Computed values

We ran r²SCAN+rVV10 with HSE06 band edges on the Ag_{Mo} defect in rhombohedral MoS2 (remark: less sure for a partly filled d or f shell; a charge may not be stable; a lower state may be missing) and found that its transition level above valence band (-1/-2) is 1.16 eV and its transition level below conduction band (-1/-2) is 0.27 eV.